DFT results

Crystal, Symmetry, System, Functional, Remark, Result
TiGeSb, -, "film, in (100) orientation,, ~7 Å thick, outermost Sb replaced by Bi", PBEsol, -, theoretical band-gap energy 0.00 eV
BiSb3Se2Te4, Pm, "sheet, 1 layer", HSE06@PBE, -, theoretical band-gap energy 1.05 eV
Ba, "Im-3m, no. 229", -, optB88-vdW, -, density of states N(E) averaged over approximately EF ± 0.4 eV 1.410 states/eV per atom
Fe2TeSO8F2, "C2, no. 5", -, r2SCAN, not the ground state, E_f -1.50 eV atom⁻¹
AuAgCs2O2, "Fmmm, no. 69", -, PBEsol, -, V/N 26.2 Å³ per atom
Co3Ni3Sn4TeS3, Cm, -, SevenNet-l3i5 (machine-learned potential), -, E_f -0.32 eV atom⁻¹
TaNbN, P4/nmm, -, PET-MAD-S 1.6 (machine-learned potential), without LO-TO splitting, maximum zone-center phonon frequency (no LO-TO splitting) 609 cm⁻¹
Au3La, "P6_3/mmc, no. 194", -, PBEsol, -, density of states N(E) averaged over approximately EF ± 0.2 eV 0.427 states/eV per atom
NiPtFe2 (110) surface, "Pmmm, no. 47", thickness t = 8.6 Å, PBE, -, net magnetic moment μ 1.72 Bohr magnetons per atom
InScN2 (11-20) surface, "P3m1, no. 156", thickness t = 7.1 Å, r2SCAN+D3(BJ)-ATM, -, specific surface energy 1.76 J m⁻²
GaBP2 (11-20) surface, "P3m1, no. 156", thickness t = 5.2 Å, optB88-vdW, -, conduction band minimum below the vacuum level 5.22 eV
HfZrS2Se2, Cm, "sheet, 2 layers", r2SCAN+D3(BJ), -, mean nearest-neighbour (NN) spacing 2.583 Å; height difference Δz between the highest and lowest atoms 9.059 Å; average interlayer distance d 6.056 Å